According to PBEsol on r2SCAN geometries, the recoil ejection of Hf from the surface of (-111) surface of monoclinic HfO2, originally clean, then Cl-substituted (O replaced by 2 Cl, 3.1 per nm²) (0 K, 1.31 nm² cell, Hf kicked outward along the normal, 5 Hf-O and 1 Hf-Cl bonds to the surface, 2.63 Å below the topmost atom) (remark: not checked against measurements) has a vertical dissociation energy for removing a neutral hafnium atom at fixed geometry of 23.80 eV. According to PBEsol on r2SCAN geometries, the recoil ejection of Mo from the surface of pristine Mo(110) after an uptake of 4.8 S atoms nm⁻² (0 K, 0.84 nm² cell, Mo kicked outward along the normal, 10 Mo-Mo and 1 Mo-S bonds to the surface, 1.83 Å below the topmost atom) (remark: the same calculation in r2SCAN missed its lab check on differences between elements' cohesive energies) has a vertical dissociation energy for removing a neutral molybdenum atom at fixed geometry of 8.81 eV. According to r2SCAN, the recoil ejection of F from the surface of Cl-terminated Si(111) (initially one Cl per surface Si) with 2.6 Cl atoms per nm² replaced by F (F atom 0.45 Å below the topmost atom, with 1 F-Si bond to the surface, recoil along the outward surface normal, 1.15 nm² cell, 0 K) (remark: this method missed its lab check on differences between elements' cohesive energies) has a vertical dissociation energy for removing a neutral fluorine atom at fixed geometry of 5.73 eV.